First-principles data

Within DFT (r2SCAN), the (110) surface of Sc5NiAg4 (space group P4/mmm) (9.3 Å film) is found to have a surface energy of 1.21 J/m2.

Within DFT (LDA), the AgAsO₃ (110) surface (space group C2/m, no. 12) (thickness t = 8.2 Å) is found to have a surface energy of 0.95 J/m2.

Within DFT (r2SCAN), the InGa₄P₅ (11-20) surface (space group R3m, no. 160) (thickness t = 7.8 Å) is found to have a surface energy of 0.80 J/m2.

The (101) surface of Ti2Pd3Ag (space group P4/mmm) (11.0 Å film) was studied in mBEEF (remark: doubtful: it includes the strain energy of another functional's geometry), where its surface energy equals 1.65 J/m2.

the MoRuGe₄ (010) surface (space group P2₁/m, no. 11) (thickness t = 3.5 Å) was studied in BEEF-vdW (remark: doubtful: it includes the strain energy of another functional's geometry), where its surface energy equals 1.27 J/m2.

Within DFT (PBEsol), the MgBi₂O₆ (001) surface (space group P4₂/mnm, no. 136) (thickness t = 4.9 Å) is found to have a surface energy of 1.70 J/m2.

Within r2SCAN+D3(BJ)-ATM, the VAgAl₂ (110) surface (space group P4/mmm, no. 123) (thickness t = 7.8 Å) is found to have a surface energy of 1.80 J/m2.

the CdSn₄Te₅ (001) surface (space group I4/mmm, no. 139) (thickness t = 15.5 Å) was studied in DFT (r2SCAN), where its surface energy equals 0.21 J/m2.

Within DFT (PBEsol), the Ge₄C (110) surface (space group C2/m, no. 12) (thickness t = 3.6 Å) is found to have a surface energy of 0.75 J/m2.

Within r2SCAN+SOC, the SrPt₂InSb (010) surface (space group P2₁/m, no. 11) (thickness t = 9.0 Å) (remark: doubtful: it includes the strain energy of another functional's geometry) is found to have a surface energy of 0.82 J/m2.

the Fe₂PdNi₆ (001) surface (space group C2/m, no. 12) (thickness t = 7.1 Å) was studied in EAM (force field), where its surface energy equals 2.05 J/m2.

the Ba₂AgO₄ (001) surface (space group I4/mmm, no. 139) (thickness t = 19.3 Å) was studied in optB86b-vdW (remark: doubtful: it includes the strain energy of another functional's geometry), where its surface energy equals 0.65 J/m2.